DFT results

| crystal | space group | case | theory | result |
|---|---|---|---|---|
| CdBeSSe | P3m1 | - | GGA-PBEsol | lowest optical-branch frequency at the BZ center (negative for an imaginary mode) 29.60 cm⁻¹; direction-averaged optical dielectric constant 6.257; orientationally averaged refractive index in the long-wavelength limit 2.501; double refraction (n_e − n_o) 0.133 |
| monoclinic MgCd₂Se₂Te | Cm | - | r²SCAN | lowest optical-branch frequency at the BZ center (negative for an imaginary mode) 41.01 cm⁻¹; mean κ_lat (T = 300 K) 4.797 W m-1 K-1; average lattice thermal conductivity of the isotopically pure crystal at 300 K 4.890 W m-1 K-1 |
| Mg3AlN3 | P4/mmm | - | GGA-PBEsol | lowest optical-branch frequency at the BZ center (negative for an imaginary mode) 137.6 cm⁻¹ |
| orthorhombic ordered Ba₃Si₀.₅Ge₀.₅O | Imm2 | at 2 GPa | r²SCAN | lowest optical-branch frequency at the BZ center (negative for an imaginary mode) 11.55 cm⁻¹ |
| tetragonal InHCl | I4/mmm | at 4 GPa | HISS | lowest optical-branch frequency at the BZ center (negative for an imaginary mode) 35.37 cm⁻¹ |
| rhombohedral BaSr₈As₆ | R-3 | - | GGA-PBEsol | lowest optical-branch frequency at the BZ center (negative for an imaginary mode) 49.69 cm⁻¹ |
| RuAl5 | P2/m | - | GGA-PBEsol | lowest optical-branch frequency at the BZ center (negative for an imaginary mode) 130.7 cm⁻¹ |
| trigonal Y₂ZrN₃ | P-3m1 | at 8 GPa | GGA-PBEsol | lowest optical-branch frequency at the BZ center (negative for an imaginary mode) 145.8 cm⁻¹ |
| rhombohedral CsZn₂BO₃Cl₂ | R32 | -1% biaxial strain in the (0001) plane | HSE | lowest optical-branch frequency at the BZ center (negative for an imaginary mode) 35.67 cm⁻¹ |
| tetragonal Ti₃Zn₂Ga | P4/mmm | - | HISS | lowest optical-branch frequency at the BZ center (negative for an imaginary mode) 104.1 cm⁻¹ |
| tetragonal SrMgAgSn₂ | I-4m2 | - | AM05 | lowest optical-branch frequency at the BZ center (negative for an imaginary mode) 41.32 cm⁻¹ |
| rhombohedral CaZrO₃ | R3c | - | SevenNet-0+D3(BJ) (machine-learned potential) | lowest optical-branch frequency at the BZ center (negative for an imaginary mode) 170.8 cm⁻¹ |